According to HISS+SOC, Ba3YHf2O9 [#164] has a density of states within about 0.4 eV of the Fermi level of 0.505 states/eV per atom.